Calculated properties

DFT-PBEsol run on TiCoAl(110) slab [Cmcm], 10.9 Å film finished: N(E) within ~0.2 eV of EF = 0.924 states/eV per atom
WC run on TaW₂Mo [P4mm] finished: N(E) within ~0.2 eV of EF = 0.413 states/eV per atom, Fermi velocity averaged over the Fermi surface = 7.422 10⁵ m/s
DFT-r2SCAN run on Mg₆PtGa₂(101̄0) slab [P6̄2m], 20.1 Å film finished: surface energy per unit area = 0.89 J/m2
MACE-MPA-0+D3(BJ) (machine-learned potential) run on 15R-silicon carbide, W_Si (site 4 of 5), 1 in 35 finished: substitution energy = 3.46 eV
PET-OMat-S (machine-learned potential) run on NiCo₃Al₂ [P4/mmm] finished: elastic constant C44 = 142.3 GPa, isotropic Poisson ratio (VRH) = 0.293
TM run on Y2Rh2Au [P4/mbm], (100) surface, 3.6 Å film finished: work function = 3.38 eV
MACE-MPA-0 (machine-learned potential) run on scandium tantalate [Cmmm] finished: average volume per atom = 12.2 Å3/atom
DFT-HSE06 run on ZnReF₆(112̄0) slab [R3̄], 5.2 Å film finished: calculated E_gap = 3.32 eV